According to r2SCAN+rVV10, a neutral Al vacancy defect (3-fold site) in Al3Co [P-3m1] (simulation box of 36 atoms) has a density of states within about 0.4 eV of the Fermi level of 0.472 states/eV per atom, a spin polarisation near the Fermi level of -26.72 %, a net spin moment of the cell of 8.904 μB and a largest spin moment on one atom of 1.365 μB.